First-principles data

We ran DFT-r2SCAN on BaAl<sub>2</sub> (P6/mmm, #191) and found that its N(E<sub>F</sub>) is 0.60 per eV per atom.